{"formula": "amorphous InGaZnO4 (cooled at 270 K/ps)", "case": "Ga atom (with a share of the trapped electrons; neighbours O at 1.90, 1.95 and 1.97 Å; nearest metal In at 2.76 Å; 1.08 Å from the defect) at an O vacancy (charge 0; the missing O was bonded to 2 In and 1 Ga; nearest metals Ga at 1.1 Å, In at 2.0 Å, In at 3.0 Å, Zn at 3.2 Å and In at 3.6 Å)", "xc": "HSE06 ΔSCF on r2SCAN geometries", "remark": "not checked against measurements; a learned potential made the glass; includes a lasting rearrangement of the glass", "Ga 2p core-level shift (CLS) from the mean Ga binding energy in the pristine film [eV]": -0.61}